Computed values

| Compound | Symmetry | Theory | Remark | Mixing energy relative to Ag2In2GeO6 and Ag2Ga2GeO6 in the C2/m structure [meV/atom] |
|---|---|---|---|---|
| monoclinic Ag2InGaGeO6 | C2, #5 | PBEsol+D3(BJ) | doubtful: it includes the strain energy of another functional's geometry | 5.592 |